Computed values

compound & case & method & remark & infrared intensity (per cell, summed over both in-plane directions) [km/mol] \\
\hline
hydroxylated (101) face of α-cristobalite SiO$_{2}$ with 4.9 OH nm⁻² present as single silanols & band of the O-C stretch of CH3 bonded to O (mixed with the bend of OH bonded to Hf and Si; the lower in wavenumber of 2 such; one mode per cell) at the reacting site after the step O-Hf(OMe)3* + H2S → O-Hf(OMe)2(SH)* + MeOH (earlier: Hf(OMe)4 monomer binds at O-H and loses OMe as MeOH), 1.6 nm² cell & GGA-PBEsol & not checked against measurements; the product may have lower forms; rough, from few k-points & 240 \\